Computed values

Crystal, Space group, Case, Theory, Maximum first-shell bond length around iron [Å], out-of-plane strain normal to (001) [%]
orthorhombic AgFe2SbTe4, "Aem2, #39", +2.4% biaxial strain parallel to (001), DFT (PBEsol), 2.560, -3.657